Calculated properties

| Formula | Space group | System | Theory | Remark | Calculated E$_{g}$ (direct) [eV] | observed |
|---|---|---|---|---|---|---|
| ZrS$_{2}$ (zirconium disulphide) | Pa$\bar{3}$, no. 205 | - | GFN1-xTB (tight binding) | - | 0.533 | - |
| Mo$_{4}$SSe$_{7}$ | Pm, no. 6 | - | PBE | - | 1.071 | - |
| NaInClI | R3m, no. 160 | at 2 GPa | r²SCANh | - | 3.457 | - |
| MgZnSe2 | P3m1 | - | PBEsol | - | 1.571 | - |
| AuGaZr$_{2}$O$_{6}$ | Pmm2, no. 25 | - | HSE06@PBE | - | 1.705 | - |
| zinc-blende InP | F-43m | -0.5% biaxial strain in the (001) plane | GW (G0W0@PBE) | - | 0.915 | unstrained InP (F-43m): band gap 1.29 eV (298 K) |
| WSe$_{2}$ (tungsten(IV) selenide) | P6$_{3}$/mmc, no. 194 | lattice parameters set to WS$_{2}$ values | rev-vdW-DF2 | - | 1.376 | unstrained WSe2 (2H, P63/mmc): smallest direct gap 1.78 eV (single crystal, 117 K, A exciton series limit, n = 2 to 5, thickness above 200 nm, exciton absorption series) |
| BiAsSeTe2 | R3m | - | MS2 | doubtful: the gap is so narrow that the bands may be crossed or inverted | 0.125 | - |